monoclinic hafnia, niobium substitutional on hafnium neighboring a silicon substitutional on hafnium, charge -1, spin 1, about C1 symmetry, nucleus: Si with 5 O at 1.69 to 1.86 Å, part of the defect, 3.26 Å from the atom with the most spin / PBEsol on HSE06 geometries (remark: the isotropic part lacks core polarization) / isotropic hyperfine interaction with the ²⁹Si nucleus: -70.4 MHz / axial component b of the ²⁹Si hyperfine tensor (A∥ = a + 2b): -1.37 MHz
zinc blende Si0.5Ge0.5, phosphorus substitutional on germanium neighboring a phosphorus substitutional on silicon, an ordered alloy, charge +1, spin 1/2, about C3v symmetry, nucleus: Si with 4 Ge at 2.40 Å, 7.95 Å from the atom with the most spin, mean of 3 alike / hybrid DFT (HSE06) (remark: the isotropic part lacks core polarization) / isotropic hyperfine interaction with the ²⁹Si nucleus: -18.2 MHz / axial component b of the ²⁹Si hyperfine tensor (A∥ = a + 2b): -1.37 MHz
tetragonal ZrSiO4 (zirconium silicate) (I41/amd, no. 141), lanthanum substitutional on zirconium, charge 0, spin 1/2, about C1 symmetry, nucleus: Si with 4 O at 1.61 to 1.66 Å, 2.86 Å from the atom with the most spin / hybrid DFT (HSE06) (remark: the defect's images may have set the spin's place; the isotropic part lacks core polarization) / isotropic hyperfine interaction with the ²⁹Si nucleus: 12.8 MHz / axial component b of the ²⁹Si hyperfine tensor (A∥ = a + 2b): -0.55 MHz
4H-silicon carbide (P63mc, no. 186), magnesium substitutional on silicon neighboring antisite silicon on the carbon sublattice, 4H polytype, charge +1, spin 1/2, on the hexagonal site of Si and the quasi-cubic site of C, about Cs symmetry, nucleus: Si with 3 C at 1.87 to 1.90 Å and 1 Si at 2.30 Å, 2.3 Å from the atom with the most spin / hybrid DFT (HSE06) (remark: this charge is never the stable one; the isotropic part lacks core polarization) / isotropic hyperfine interaction with the ²⁹Si nucleus: 10.0 MHz / axial component b of the ²⁹Si hyperfine tensor (A∥ = a + 2b): 0.46 MHz
Si (silicon), substitutional boron impurity neighboring a substitutional selenium impurity, charge 0, spin 1/2, about Cs symmetry, nucleus: Si with 4 Si at 2.36 to 2.37 Å, 5.87 Å from the atom with the most spin, mean of 2 alike / PBEsol on HSE06 geometries (remark: probably depends on the cell's size; the isotropic part lacks core polarization) / isotropic hyperfine interaction with the ²⁹Si nucleus: -16.0 MHz / axial component b of the ²⁹Si hyperfine tensor (A∥ = a + 2b): -0.34 MHz
β-Si3N4 (P63/m), Tc on Si's site, charge +1, spin 1, about Cs symmetry, nucleus: Si with 4 N at 1.72 to 1.75 Å, 3.09 Å from the atom with the most spin, mean of 2 alike / hybrid DFT (HSE06) (remark: the isotropic part lacks core polarization) / isotropic hyperfine interaction with the ²⁹Si nucleus: -8.39 MHz / axial component b of the ²⁹Si hyperfine tensor (A∥ = a + 2b): -0.86 MHz
α-quartz silica, sulfur substitutional on oxygen neighboring an oxygen vacancy, charge -1, spin 1/2, about C1 symmetry, nucleus: Si with 3 O at 1.62 to 1.63 Å and 1 S at 2.07 Å, 3.59 Å from the atom with the most spin / hybrid DFT (HSE06) (remark: a lower, rearranged state exists; the isotropic part lacks core polarization) / isotropic hyperfine interaction with the ²⁹Si nucleus: -22.4 MHz / axial component b of the ²⁹Si hyperfine tensor (A∥ = a + 2b): -1.34 MHz
orthorhombic Si2N2O (disilicon dinitride oxide) (Cmc21, no. 36), carbon substitutional on nitrogen neighboring antisite nitrogen on the oxygen sublattice, charge +1, spin 1/2, about C1 symmetry, nucleus: Si with 1 O at 1.64 Å, 2 N at 1.70 to 1.71 Å and 1 C at 2.02 Å, 3.15 Å from the atom with the most spin / r2SCAN on HSE06 geometries (remark: the isotropic part lacks core polarization) / isotropic hyperfine interaction with the ²⁹Si nucleus: -73.8 MHz / axial component b of the ²⁹Si hyperfine tensor (A∥ = a + 2b): -9.63 MHz